DFT results

[r2SCAN meta-GGA] Pd16S7 [I-43m], neutral S vacancy, site 6b at 0 0.5 0.5, S-rich: formation energy = 2.8 eV